rev-vdW-DF2 predicts that the reaction HI* + Cl* → HCl* + I* on Ir(111) precovered with 7.8 Cl per nm² (1.03 nm² cell) (remark: this method missed its lab check on clean surfaces' barriers; the layer rearranges into a higher form than its reference, and a lower one may exist; the barrier may be too high, as the path starts above the reactants' lowest state; the search may have missed a lower arrangement of the layer) has an energy barrier measured from the isolated adsorbed reactants of 0.93 eV and a reverse E$_a$ relative to isolated adsorbed products of 1.73 eV.

RPBE//rev-vdW-DF2 gives the reaction Rh(acac)3* + O* → Rh(CH3C(O)CHC(CH2)O)(acac)2* + OH* on Rh(211) precovered with 5.6 O per nm² (1.78 nm² cell, acac: acetylacetonate) (remark: the layer rearranges into a higher form than its reference, and a lower one may exist) an energy barrier measured from the isolated adsorbed reactants of 1.73 eV.

optB88-vdW//rev-vdW-DF2 predicts that Al(N(CH$_3$)$_2$)2* + CuCl* → Al(N(CH$_3$)$_2$)2Cl* + Cu* on Al/Cu-terminated η2-CuAl(001), axes b < c < a (remark: the same calculation in rev-vdW-DF2 missed its lab check) has an energy barrier measured from the isolated adsorbed reactants of 1.06 eV.

rev-vdW-DF2 gives the reaction H2* + I* → HI* + H* on Sc/Si-terminated ScSi(010) (axes c < a < b) (remark: this method missed its lab check) an energy barrier measured from the isolated adsorbed reactants of 1.91 eV.